{"compound": "tetragonal (P42/nmc) ZrO2 with Fe on 12.5% of the cation sites and compensating vacancies on 3.12% of the O sites", "system": "stress-free, one quasi-random Zr28Fe4O62 cell", "method": "r²SCAN+rVV10", "remark": "the tetragonal cell is distorted, and is tetragonal only on average", "effective coordination number of Fe": 4.4, "mean bond length of Fe [Å]": 1.947, "effective coordination number of Zr": 6.7, "mean bond length of Zr [Å]": 2.146, "effective coordination number of O": 3.3, "mean bond length of O [Å]": 2.121}
{"compound": "gas-phase reaction Zr(N(CH3)2)3Cp → Zr(N(CH3)2)2(CH3N)Cp + CH3", "method": "optB88-vdW//PBE0-D3(BJ)", "remark": "not checked against measurements", "reaction enthalpy at 298 K [kJ/mol]": 310.2}
{"compound": "W at the fcc Cu Σ9 (221)[1-10] symmetric tilt GB", "system": "1 solute atom per 0.77 nm²", "method": "RPBE", "remark": "only its sign in r2SCAN was checked against measurements", "Rice-Wang change in the work of separation per solute atom (negative if embrittling) (solute at its most stable site on either fracture surface) [eV]": -0.02}
{"compound": "non-crystalline Ga2O3", "system": "O atom (bonded to 3 Ga; 2.39 Å from the defect) at an O vacancy holding one H (charge -1; as H on metal; the missing O was bonded to 3 Ga; nearest metals Ga at 1.1 Å, Ga at 1.6 Å, Ga at 2.5 Å, Ga at 3.1 Å and Ga at 3.4 Å)", "method": "DFT-r2SCAN", "remark": "such values missed their lab check; a learned potential made the glass; metals trap two of the electrons, and in HSE06 such forms are almost never as stable as charge +1", "quadrupole coupling C_Q of ¹⁷O [MHz]": 6.63, "field-gradient asymmetry η": 0.22}
{"compound": "InGaZnO4 in a low-density amorphous state at 5.53 g/cm³", "system": "In atom (neighbours O at 2.05, 2.05, 2.09, 2.13 and 2.46 Å; nearest metal In at 3.28 Å; 4.41 Å from the defect) at interstitial H (charge 0; as H on metal; nearest metals Zn at 1.8 Å, In at 2.2 Å, In at 3.0 Å, Zn at 3.1 Å and Zn at 3.3 Å)", "method": "DFT-r2SCAN", "remark": "a learned potential made the glass; the structure isn't a minimum in HSE06; this form is never the stable one in HSE06", "net s spin on the atom (in its PAW sphere) [electrons]": -0.003, "net p spin on the atom (in its PAW sphere) [electrons]": -0.001, "net d spin on the atom (in its PAW sphere) [electrons]": 0.004}
{"compound": "[Ba(C2O4)(H2O)8] dissolved in water", "system": "tricapped trigonal prismatic, singlet, ligand bound by 1 carboxyl O; ligand, in any protonation state: oxalate", "method": "ωB97M-V/SMD//B3LYP-D4 with 12 explicit outer waters", "total intrinsic atomic orbital charge on the outer waters [e]": 0.05}
{"compound": "Ca/Nb co-substituted Pca2₁ Hf0.5Zr0.5O2 (Ca on 6.25% of cation sites, Nb on 12.5% of cation sites)", "system": "cell and ions relaxed to zero stress, single Hf13Zr13Nb4Ca2O64 SQS cell, single-domain state, 1 along the long axis, 3 along P measured from the fluorite phase", "method": "DFT-HSE06", "remark": "not checked against measurements", "elastic constant C11 [GPa]": 306, "elastic constant C22 [GPa]": 379, "elastic constant C33 [GPa]": 369, "elastic constant C23 [GPa]": 122, "elastic constant C13 [GPa]": 84, "elastic constant C12 [GPa]": 114}
{"compound": "the reaction CH3CO* → CH3* + CO* on Mo(321)", "method": "rev-vdW-DF2", "remark": "this method missed its lab check", "activation barrier from the adsorbed reactant [eV]": 1.27}